DFT results

formula; space group; system; theory; remark; result
orthorhombic Ca2InGaS5; Cmc21; -; r2SCAN; -; "refractive index for light polarized along the a axis 2.445; n (E ∥ b) 2.370; refractive index nc (E ∥ c) 2.398"
monoclinic SrGe3S4; Pm; free carriers (electrons); r2SCAN+SOC; The undoped crystal's own electrons and holes change the coefficient by 10 μV/K or more up to 10¹⁸ per cm³ at 900 K, and the second set's often at heavier doping and lower temperature too. Those values hang on the gap, and on giving electrons and holes the same relaxation time. r2SCAN usually makes a gap too narrow. HSE06 gives these bands a gap of 1.19 eV; "Seebeck coefficient at 900 K and a carrier concentration of 1e+18 cm⁻³ -486 μV/K; Seebeck coefficient at 900 K and a carrier concentration of 1e+19 cm⁻³ -334 μV/K; Seebeck coefficient at 900 K and a carrier concentration of 1e+20 cm⁻³ -144 μV/K"